Computed values

When the Mg dopant at a symmetric tilt grain boundary in bcc Mo (Σ17, boundary plane (530), rotation axis [001]) (substituting for Mo, 3.46 solute atoms per nm²) is calculated with PBEsol + Landauer transport (remark: the same calculation in r2SCAN missed its lab check on pure metals' clean boundaries; may not be converged), the impurity-induced excess boundary resistance (resistance × area) is 0.233 fΩ m², the AR is 1.04 fΩ m², the average probability of electron reflection is 56.3 % and the Landauer conductance per unit cross-sectional area is 0.5399 ×10¹⁵ S/m².
We ran r2SCAN + Landauer transport on Mg at the Σ9 (114)[1-10] symmetric tilt boundary in face-centred cubic Rh (substituting for Rh, 3.26 solute atoms per nm²) (remark: this method missed its lab check on pure metals' clean boundaries; may not be converged) and found that its impurity-induced excess boundary resistance (resistance × area) is 0.197 fΩ m², its AR is 0.607 fΩ m², its average probability of electron reflection is 59.0 % and its Landauer conductance per unit cross-sectional area is 0.9719 ×10¹⁵ S/m².
We ran PBEsol + Landauer transport on Si at the Σ13 (510)[001] symmetric tilt grain boundary in bcc W (interstitial, 1.3 solute atoms per nm²) (remark: the same calculation in r2SCAN missed its lab check on pure metals' clean boundaries; may not be converged) and found that its impurity-induced excess boundary resistance (resistance × area) is 0.010 fΩ m², its AR is 0.764 fΩ m², its average probability of electron reflection is 42.4 % and its Landauer conductance per unit cross-sectional area is 0.5545 ×10¹⁵ S/m².
We ran LAK + Landauer transport on Ru at the Σ3(112)[1-10] symmetric tilt GB in fcc Ir (substituting for Ir, 1.38 solute atoms per nm²) (remark: the same calculation in r2SCAN missed its lab check on pure metals' clean boundaries; the solute hardly binds there; the solute's site lies off the boundary plane; may not be converged) and found that its impurity-induced excess boundary resistance (resistance × area) is 0.014 fΩ m², its AR is 0.617 fΩ m², its average probability of electron reflection is 54.7 % and its Landauer conductance per unit cross-sectional area is 0.8874 ×10¹⁵ S/m².